Calculated properties

A 2D form of Ge2SnF8 (space group C2/m) (1 ML) was studied in rVV10, where its CBM depth below vacuum equals 4.1 eV. Within optB88-vdW, a (100)-cut slab of barium aluminum sulfide (BaAl2S4) (~8 Å thick, indexed on the ordered crystal's axes, outermost S replaced by O) is found to have a CBM depth below vacuum of 2.8 eV. Within WC, the (10-11) surface of In2Te3 (space group R-3c) (9.2 Å film) is found to have a CBM depth below vacuum of 4.9 eV. The (100) surface of Sc2Te3 (space group Fddd) (8.1 Å film) was studied in mBEEF, where its CBM depth below vacuum equals 4.5 eV. Within PBEsol+D3(BJ), a 2D form of In2Si2P3Br3 (remark: doubtful) is found to have a CBM depth below vacuum of 4.1 eV. The (100) surface of MnBiS2Br (space group C2/m) (6.2 Å film) was studied in HISS (remark: not the ground state), where its CBM depth below vacuum equals 3.8 eV. Within r2SCAN+D3(BJ)-ATM, a CsKPdH4(100) slab (space group I-4m2) (12.1 Å thick film) is found to have a CBM depth below vacuum of 1.6 eV. Within HISS, a HgZn3STe3(010) slab (space group Amm2) (17.0 Å thick film) is found to have a CBM depth below vacuum of 4.7 eV. a Ge2Si3(110) slab (space group C2/c) (film thickness: 9.4 Å, termination: H) was studied in HSE06, where its CBM depth below vacuum equals 3.1 eV. Within rVV10, a (0001)-cut slab of Ba2NiF6 (~9 Å thick, indexed on the ordered crystal's axes, outermost Ba replaced by Ca) is found to have a CBM depth below vacuum of 3.6 eV. a PbCd2SeTe2(010) slab (space group Cm) (11.3 Å thick film) was studied in PBEsol, where its CBM depth below vacuum equals 3.6 eV. The (010) surface of Bi3SeS3 (space group P21/m) (7.7 Å film) was studied in PBEsol, where its CBM depth below vacuum equals 4.1 eV.